La4Au3Ag (space group Pm) by GGA-PBEsol => density of states within about 0.4 eV of the Fermi energy 0.887 states/eV per atom
Ba2LaO3 (space group C2/m) by r²SCAN => lattice constant a 6.558 Å, unit-cell edge length b 11.58 Å, cell parameter along the c axis 3.768 Å, calculated density 6.540 g/cm3, average nearest-neighbor distance 2.591 Å, average bond length from Ba to its 6 closest atoms 2.777 Å
SrLa2SnO6 (space group P21/c), (001) surface, 12.0 Å film by DFT-LDA => theoretical VBM–CBM gap 1.92 eV
3R delafossite YCuO2 by DD-RSH-CAM => theoretical max. energy gap near EF 4.972 eV, theoretical E_gap (HOMO-LUMO) 4.972 eV; vs experiment: YCuO2 (phase not stated): optical gap 3.5 eV
RuTlOCl4, neutral point defect Va_{Tl} in a sheet, 28-atom supercell by DFT-LDA => density of states within about 0.4 eV of the Fermi energy 0.547 states/eV per atom
Bi2InSbTe6, slab cut parallel to the (010) plane, ~10 Å thick, indexed on the ordered crystal's axes, outermost Sb replaced by Ga by HISS => theoretical VBM–CBM gap 0.00 eV
UCuSb2 (space group P4/nmm) by MACE-MPA-0 (machine-learned potential) => volume per atom 22.6 A^3/atom
In2GaAlSb4 (space group P-4m2), point defect Si_{Ga}, 1 in every 4 substituted by HSE => theoretical max. energy gap near EF 0.360 eV, theoretical E_gap (HOMO-LUMO) 0.000 eV
SrHfCu4Al2 (space group P-6m2), point defect Au_{Cu} (7-fold site), 1 in every 16 substituted by r²SCAN => density of states within about 0.4 eV of the Fermi energy 0.436 states/eV per atom
InGa2N3 (space group Pmn21), Pb substituting for In, 1 in 4 by HSE (remark: doubtful: the moment doesn't fit the electron count, so bands are partly filled on this k-mesh) => theoretical max. energy gap near EF 0.374 eV, theoretical E_gap (HOMO-LUMO) 0.000 eV, cell spin magnetic moment 0.889 μB, largest atomic spin magnetic moment 0.185 μB
Rb2PbSnF6 (space group R3), point defect Cl_{F} (next to 1 Sn), 1 in every 24 substituted by HSE => ΔE_sub 1.73 eV
HfRhPdSn (space group F-43m), neutral point defect Va_{Pd}, 32-atom simulation cell, with respect to the elemental phases by r2SCAN+rVV10+SOC => E_form 0.74 eV
(10-10) LiCrSe2 surface (space group P-3m1), slab thickness = 9.5 Å by HISS => largest atomic spin magnetic moment 3.197 μB
ScGa5Al2N8 (space group Cm), point defect Fe_{Ga} (site 5 of 5), 1 in every 10 substituted by r2SCAN+rVV10 => cell spin magnetic moment 5 μB, largest atomic spin magnetic moment 3.750 μB
CoAl2 (space group P4/mmm), Zn substituting for Al, 1 in 16 by r2SCAN+SOC => density of states within about 0.4 eV of the Fermi energy 0.380 states/eV per atom
CsLi2Sb (space group Pmmn) by r²SCAN => E_f -0.71 eV atom⁻¹
LuPdSn (space group P31m), Hf substituting for Lu, 1 in 9 by GGA-PBEsol => ΔE_sub 0.82 eV
Mg6ZnIn2 (space group P-62m) by DFT-LDA => volume per atom 20.5 A^3/atom
LiCu2TaSeS3 (space group Cm) by GW (G₀W₀@r2SCAN) => theoretical VBM–CBM gap 2.92 eV
Ba2Au4Ga3Sb (space group C222) by r²SCAN => density of states within about 0.4 eV of the Fermi energy 0.463 states/eV per atom
Pd5Au7, slab cut parallel to the (100) plane, film thickness ca. 13 Å, Miller–Bravais indices {10-12} in the underlying hexagonal lattice by HISS => workfunction 5.23 eV
wurtzite-stannite Cu2ZnGeS4, point defect Si_{Ge}, 1 in every 4 substituted by r²SCAN => lattice constant a 7.389 Å, unit-cell edge length b 6.464 Å, cell parameter along the c axis 6.157 Å, ⟨d⟩ from the doped site to its 4 NNs 2.154 Å, ΔV_atom/V_atom -0.814 %
CsAuI4O12 (space group C2), neutral point defect Va_{O} (site 4 of 6), 36-atom supercell by GGA-PBEsol => average nearest-neighbor outward relaxation at the defect site -0.044 Å, largest host-atom relaxation distance 0.510 Å
Nb14MoRh (space group P4/mmm), point defect Zr_{Nb} (site 1 of 5), 1 in every 28 substituted by r²SCAN => lattice constant a 6.540 Å, cell parameter along the c axis 6.578 Å, ⟨d⟩ from the doped site to its 8 NNs 2.892 Å, ΔV_atom/V_atom 0.657 %